{"formula": "C1 Hf4 N1", "sg": "I4̄m2", "xc": "PET-OMAD-S (machine-learned potential)", "volume per atom [Å3/atom]": 15.8}
{"formula": "platinum ditelluride", "case": "atomically thin sheet, bilayer, parallel stacking, Te above subsurface Te", "xc": "DFT (LDA)", "work function Φ [eV]": 4.60}
{"formula": "anatase hafnium oxide", "expt.": "HfO2 (monoclinic, P21/c): band gap 5.7 eV", "xc": "RPBE", "calculated energy band gap [eV]": 4.74}
{"formula": "bismuth selenide", "case": "atomically thin sheet, bilayer, 0° twist, Se atop Se", "xc": "DFT (LDA)", "bilayer binding energy [J m⁻²]": 0.111}
{"formula": "Ge3 Sn1", "sg": "Pmn2₁", "xc": "DFT-PBE", "a [Å]": 4.213, "unit cell dimension b [Å]": 6.959, "unit-cell parameter c [Å]": 7.312, "density ρ [g cm⁻³]": 5.215, "mean nearest-neighbor separation [Å]": 2.535, "average bond length from Ge to its 4 closest atoms [Å]": 2.567}
{"formula": "O2 Sn1 Zn1", "sg": "P4/nmm", "case": "superlattice period 2 + 2", "xc": "DFT (LDA)", "direction-averaged hole mass mh (harmonic mean) [m0]": 0.534}
{"formula": "In3PAs2", "sg": "Imm2", "xc": "PBE+D3", "formation enthalpy [eV atom⁻¹]": -0.25}
{"formula": "Al2 Cu1 Ni2 Ru1 Ti2", "sg": "P4mm", "case": "superlattice period 1 + 1", "xc": "DFT-r2SCAN", "density of states N(E) averaged over approximately EF ± 0.4 eV [states/eV per atom]": 0.539, "spin polarization around the Fermi energy [%]": 13.97, "maximum site-projected spin moment [μB]": 0.357}
{"formula": "MoTe2", "case": "sheet, two layers, turned 180°, Te over Mo", "xc": "HSE06@PBE", "E_vac − E_CBM [eV]": 3.54}
{"formula": "Al1 La1 O6 Y2", "sg": "R3", "xc": "DFT-PBEsol", "volume per atom [Å3/atom]": 13.4}
{"formula": "GST124", "case": "atomically thin sheet, two monolayers stacked with a 180° twist, tellurium above tellurium", "xc": "TPSS", "remark": "doubtful", "work function Φ [eV]": 4.16}
{"formula": "Co2 Hf1", "sg": "Fd3̄m", "xc": "TPSS", "density of states N(E) averaged over approximately EF ± 0.4 eV [states/eV per atom]": 1.295}
{"formula": "Ba1 Hf2 O6 Pb1", "sg": "P4/mmm", "xc": "SevenNet-0 (machine-learned potential)", "arithmetic mean of the Voigt and Reuss shear moduli [GPa]": 87.03, "Young's modulus E in the Hill approximation [GPa]": 222.1, "second-order elastic constant C11 [GPa]": 306.0, "second-order elastic constant C12 [GPa]": 97.03, "second-order elastic constant C13 [GPa]": 92.37, "second-order elastic constant C33 [GPa]": 309.3}
{"formula": "Cd1 Hg1 S2", "sg": "Pmn2₁", "xc": "PBE0@PBE", "calculated energy band gap [eV]": 1.91}
{"formula": "Ga1 In1 S2", "case": "atomically thin sheet, parallel-stacked bilayer, S on top of In", "xc": "PBE+D3(BJ)", "calculated minimum direct band gap [eV]": 1.470}
{"formula": "Co2PtCu", "sg": "P2/m", "xc": "DFT-PBEsol", "formation enthalpy [eV atom⁻¹]": 0.06}
{"formula": "S1 Te1 Zn2", "sg": "P3m1", "xc": "DFT-PBE", "formation enthalpy [eV atom⁻¹]": -0.57}
{"formula": "Hf1 S4 Se4 Sn2 Zr1", "sg": "P3m1", "case": "superlattice period 2 + 2", "xc": "DFT (LDA)", "direction-averaged hole mass mh (harmonic mean) [m0]": 0.614}
{"formula": "Pb2CGe", "sg": "R3m", "xc": "DFT-r2SCAN", "density of states N(E) averaged over approximately EF ± 0.4 eV [states/eV per atom]": 0.244}
{"formula": "TiWO4", "sg": "P-421m", "case": "2 + 2 superlattice", "xc": "PBE+D3(BJ)-ATM", "formation enthalpy [eV atom⁻¹]": -2.43}
{"formula": "Mg3 S1 Se5 Zn3", "sg": "Cm", "case": "superlattice period 1 + 1", "xc": "DFT-r2SCAN", "volume per atom [Å3/atom]": 23.9}
{"formula": "Pb1 S1 Sn1 Te1", "sg": "Pm", "case": "superlattice period 1 + 1", "xc": "GW (G₀W₀@LDA)", "calculated energy band gap [eV]": 0.48}
{"formula": "Co2 Ge1 Ni1 Pd1 Si3", "sg": "Pm", "case": "superlattice period 1 + 1", "xc": "MACE-MPA-0 (machine-learned potential)", "Debye characteristic temperature from elastic data [K]": 451.7}
{"formula": "Hf1 Se1 Te1", "case": "atomically thin sheet, two monolayers stacked with a 180° twist, tellurium above hafnium", "xc": "DFT-PBE", "remark": "doubtful", "work function Φ [eV]": 4.85}